r2SCAN gives AgInSO (space group P2/m) (remark: doubtful: the cell and its end members may not have kept one structure) an E_mix (ref. AgInO2 and AgInS2, both R-3m) of 116.7 meV/atom.